2H-Si$_{0.5}$Ge$_{0.5}$, [0001] axis strained uniaxially by -1.2% | LDA | strain energy per atom 1.858 meV per atom | applied uniaxial stress (σ > 0 for tension) -2.427 GPa
In5PAs4 (space group I-4), -2% biaxial strain in the (001) plane | GFN1-xTB (tight binding) | strain energy per atom 3.545 meV per atom | direction-averaged in-plane stress σ$_{ip}$ (positive for tension) -1.052 GPa
paraguanajuatite (bismuth triselenide), biaxially strained by -2% in the (0001) plane | optB88-vdW | strain energy per atom 6.242 meV per atom | direction-averaged in-plane stress σ$_{ip}$ (positive for tension) -1.681 GPa
Zn2PBr, sheet, +1.5% uniaxial strain along a shortest lattice vector, other dimensions held | r²SCAN+D3(BJ) | strain energy per atom 1.663 meV per atom | uniaxial stress (tension positive) 1.055 N/m
trigonal W$_2$Mo$_2$SSe$_7$ (space group P3m1, #156), biaxially strained by -0.8% in the (0001) plane | GFN1-xTB (tight binding) | strain energy per atom 1.398 meV per atom | direction-averaged in-plane stress σ$_{ip}$ (positive for tension) -1.480 GPa
YFeO3 (space group P63/mmc), +1.5% biaxial strain in the (0001) plane | MACE-MPA-0 (machine-learned potential) (remark: not the ground state) | strain energy per atom 3.042 meV per atom | direction-averaged in-plane stress σ$_{ip}$ (positive for tension) 2.422 GPa
rhombohedral cadmium silicon arsenide (space group R3m, #160), biaxially strained by -1.2% in the (0001) plane | PET-MAD-S 1.6 (machine-learned potential) | strain energy per atom 2.196 meV per atom | direction-averaged in-plane stress σ$_{ip}$ (positive for tension) -1.225 GPa
monoclinic Ta$_4$Ti$_3$C$_7$ (space group Cm, #8), biaxially strained by -2% in the (001) plane | PBEsol (remark: doubtful) | strain energy per atom 18.92 meV per atom